Computed values

a free-standing (-111) film of 5 cation layers cut from monoclinic (P21/c) Hf0.5Zr0.5O2 (Hf and Zr in alternate planes, at -3% biaxial strain, bare) was studied in r²SCAN+rVV10 (remark: the same calculation in HSE06 missed its lab check; the k-mesh can miss a band edge), where its ionization energy from the bulk VBM at the surface with the higher vacuum level equals 7.58 eV and its ionization energy from the bulk VBM at the surface with the lower vacuum level equals 7.50 eV. a T-phase (P42/nmc) HfO2 (110) film with 6 layers of metal ions and vacuum on both sides (orientation given for a 3.6 × 3.6 × 5.2 Å bulk cell, each surface with 2 NH in place of 2 O per 26 Å²) was studied in HSE06 on r²SCAN+rVV10 geometries (remark: not checked against measurements; it may have no barrier to the lower form; sensitive to the arrangement of H; only metastable; the k-mesh can miss a band edge), where its mean ionization potential (IP) of the top and bottom surfaces equals 5.12 eV, its E_ea averaged over the two sides equals 1.46 eV and its computed E_g (counting any surface states) equals 3.6 eV. a vacuum-separated ZrO2 (011) slab containing 8 cation planes and constructed from the non-centrosymmetric orthorhombic structure (space group Pca2_1) (polar along c, added OH⁻/H⁺ ion pairs at 1 per 38 Å² cell, anion on the positive face and cation on the negative) was studied in r²SCAN+rVV10 (remark: the same calculation in HSE06 missed its lab check; sensitive to the arrangement of H; the k-mesh can miss a band edge), where its bulk-referenced ionization potential of the positively polarized surface equals 7.26 eV and its bulk-based ionization potential (IP) of the negative polar face equals 6.12 eV. Within HSE06 on r²SCAN+rVV10 geometries, a free-standing (100)-cut slab of Pbca TiO2 (brookite) containing 6 layers of metal atoms (Miller indices based on a 9.2 × 5.4 × 5.1 Å unit cell, each surface carrying 1 extra O in peroxide form per 28 Å² cell) (remark: not checked against measurements; the k-mesh can miss a band edge) is found to have a mean ionization potential (IP) of the top and bottom surfaces of 8.96 eV, an E_ea averaged over the two sides of 5.06 eV and a computed E_g (counting any surface states) of 3.9 eV. Within HSE06 on r²SCAN+rVV10 geometries, a free-standing (0001) film of 3 cation layers cut from wurtzite (P63mc) AlN (bare, faces named by its polarization as cut) (remark: not checked against measurements; the film left that phase as it relaxed, and what it became depends on the search; the k-mesh can miss a band edge) is found to have an ionization potential of the positively poled surface of 6.32 eV, an E_vac − E_VBM at the negative polar surface of 6.32 eV, a P+ surface electron affinity of 1.22 eV, an electron affinity E_vac − E_C on the side with negative bound polarization charge of 1.22 eV and a computed E_g (counting any surface states) of 5.1 eV.